Q: What does PBE give for Rb2AuMnCl6 (P-3m1, No. 164)?
A: The density of states within about 0.2 eV of the Fermi level is 0.485 states/eV per atom, the spin polarisation near the Fermi level is 75.37 % and the largest spin moment on one atom is 4.011 μB.

Q: What does PBEsol give for Fe2Co4InSi (R-3m, No. 166)?
A: The density of states within about 0.2 eV of the Fermi level is 0.661 states/eV per atom, the spin polarisation near the Fermi level is -37.34 % and the largest spin moment on one atom is 2.758 μB.

Q: What does PBE give for SiSn (F-43m) (remark: doubtful: it includes the strain energy of another functional's geometry)?
A: The energy relative to the P-3m1 structure is -103.3 meV/atom.

Q: What does revPBE give for a two-dimensional (2D) nanosheet of BiSbSe2Te?
A: The ionization energy is 5.28 eV.

Task: estimate the r2SCAN result for In2GaSb3 (P3m1, No. 156).
Answer: volume 32.8 Å³ per atom

Q: What does MACE-MPA-0 (machine-learned potential) give for Sr2BiVO6 (P4/mmm, No. 123) (remark: not the ground state)?
A: The elastic constant C44 is 42.80 GPa, the Poisson's ratio (Hill average) is 0.285, the longitudinal speed of sound in a polycrystal is 5.821 km/s, the transverse speed of sound in a polycrystal is 3.190 km/s and the elastic Debye temperature is 433.9 K.

Q: What does MS2 give for Mg2GeHfO6 (Cc) (remark: doubtful)?
A: The hole mass (harmonic mean over directions) is 6.410 m_e.

Task: estimate the PBE result for PdCuIn4 (I422).
Answer: formation energy -0.21 eV per atom

Task: estimate the LDA result for Al3B5N8 (Pmm2, No. 25) (at 0.5 GPa) (remark: doubtful).
Answer: hole mass (harmonic mean over directions) 1.124 m_e

Task: estimate the BLYP result for a two-dimensional (2D) nanosheet of HfTe2I2.
Answer: calculated band gap 1.18 eV

Q: What does mBJ give for MnSbSe2I (C2/m, No. 12) (spins ferromagnetic)?
A: The calculated band gap is 1.05 eV.

Task: estimate the PBE result for hcp Fe (P63/mmc).
Answer: lowest optical phonon at the zone centre (negative if imaginary) 254.2 cm⁻¹